Calculations on Sn2TeSe (R-3m) with r²SCAN+rVV10 yield a −ε1/ε2 at 633 nm of 0.20, a solar-weighted absorptance of an optically thick sample of 35 %, a VLT (10 nm film) of 10 %, a spectral extent of optical hyperbolicity of 0.00 eV and an average imaginary part of the interband relative permittivity (800–2500 nm) of 31.
With r²SCAN, we obtain for CaIn15Sn4 (P4/mmm) an ε2^inter(3 eV) of 6.2 and an ε2^inter(5 eV) of 1.5.
Calculations on Rb2BiUTe4 (P2/m) with r²SCAN+rVV10 yield an energy above the ground-state hull of 3 meV/atom, a cohesive energy per atom of 3.51 eV atom⁻¹, a calculated density of 6.03 g/cc and a formation energy E_f calculated with spin–orbit coupling (SOC) of -0.936 eV atom⁻¹.
Calculations on TiNb2O7 (Cm) with r²SCAN yield a Ti 3d electron count per atom (filled states) of 1.9, a VBM-referenced center of mass of the occupied Ti 3d partial DOS of -3.28 eV, a Nb 4d electron count per atom (filled states) of 2.5, a VBM-referenced center of mass of the occupied Nb 4d partial DOS of -4.32 eV, an O 2p electron count per atom (filled states) of 4.8 and a VBM-referenced center of mass of the occupied O 2p partial DOS of -2.93 eV.
Calculations on K4OsO4 (C2/m) with r²SCAN yield an avg. Bader vol. (K) of 20.1 Å3, an avg. Bader vol. (Os) of 19.8 Å3 and an avg. Bader vol. (O) of 17.2 Å3.
With HSE06, we obtain for HgRuBr6 (C2/m) a calculated band-gap energy of 1.46 eV.
Calculations on HfPt5Al (P4/mmm) with r²SCAN yield a minimum platinum–aluminum bond distance d_min of 2.52 Å and a minimum hafnium–platinum bond distance d_min of 2.83 Å.
Calculations on Y5Sb2Te2 (Cmce) with r²SCAN+rVV10 yield a calculated Eg^SOC of 0.00 eV.
Calculations on RbUO2(NO3)3 (R-3c) with r²SCAN yield a Pugh's ratio B/G of 4.06, a longitudinal acoustic velocity of 2.16 km s⁻¹, a transverse wave speed cT of 0.93 km s⁻¹, a mean sound velocity vm of 1.05 km s⁻¹, a Debye temperature of 127 K and a lower limit of lattice thermal conductivity of 0.37 W/mK.
With r²SCAN, we obtain for Ag3F4 (I-42d) an Ag 4d electron count per atom (filled states) of 9.7, a VBM-referenced center of mass of the occupied Ag 4d partial DOS of -1.68 eV, a F 2p electron count per atom (filled states) of 5.7 and a VBM-referenced center of mass of the occupied F 2p partial DOS of -3.83 eV.
With r²SCAN + SOC, we obtain for C5H6O4Zn (P2/c) a VB spin splitting of 0.00 meV, a linear-in-k valence-band spin-splitting parameter of 0.00 eV Å, a conduction-band spin splitting Δc of 0.00 meV and a spin-splitting strength α in the conduction band of 0.00 eV Å.
Calculations on MnNi3Pt12 (P4/mmm) with r²SCAN yield a heat of formation of -0.19 eV atom⁻¹.
With r²SCAN, we obtain for Zr6Fe2Pd (Immm) a DOS(EF) of 0.91 per eV per atom.
Calculations on K3PbMg2Cl9 (P-3m1) with r²SCAN+rVV10 yield an electron density-of-states effective mass of 2.7 m0, an effective density of states at the conduction band edge at room temperature of 1.1e+20 cm^-3, an energy separation to the next conduction band of 0.11 eV, a valence-band hole effective mass of 3.5 m0, a m*_DOS,h of 5.3 m0 and an effective density of states for holes at room temperature of 3e+20 cm^-3.
Calculations on Ba2PdSi (Amm2) with r²SCAN yield a reflection dip wavelength λ_dip of 670 nm and a reflectance at the dip of 39 %.
Calculations on Y4PTeSe2 (P2/m) with r²SCAN+rVV10 yield a reflectivity (450 nm) of 19 %, a reflectivity (550 nm) of 17 %, a reflectivity (633 nm) of 44 % and a reflectivity (650 nm) of 49 %.
With r²SCAN, we obtain for Pd2Cu (I4/mmm) a heat of formation of -0.08 eV atom⁻¹.
Calculations on Na3Zn2O4 (Pnnm) with r²SCAN yield a minimum zinc–oxygen bond distance d_min of 1.94 Å and a minimum sodium–oxygen bond distance d_min of 2.31 Å.
With r²SCAN shifted to the HSE06 gap + SOC, we obtain for LaBiF6 (Amm2) a static refractive index n(0) of 1.75, an optical dielectric constant of 3.07, an index of refraction at 589 nm of 1.78, a double refraction at long wavelengths of 0.041, a birefringence value (Δn) at λ = 589 nm of 0.042 and an Abbe's number of 42.
Calculations on Mg3AgAu2 (P4/mmm) with r²SCAN yield a C11 of 107 GPa, a C12 of 73.9 GPa, a C13 of 73.3 GPa, a C33 of 103 GPa, a C44 of 56.4 GPa and a C66 of 55.8 GPa.
Calculations on BaRhBN (P4/nmm) with r²SCAN yield an ε2^inter(3 eV) of 8.3 and an ε2^inter(5 eV) of 4.1.
Calculations on K3CeY2Se6 (C2/m) with r²SCAN+rVV10 yield a valence band edge splitting ΔEv between spin channels of 1.45 eV and a CBM offset between the two spin channels of 0.06 eV.
Calculations on V2MoMn (P4/mmm) with r²SCAN yield a magnetic moment per atom of 0.00 μB/atom.
With r²SCAN, we obtain for Rh6Ir2Zn (C2/m) a minimum rhodium–iridium bond distance d_min of 2.66 Å and a minimum rhodium–zinc bond distance d_min of 2.66 Å.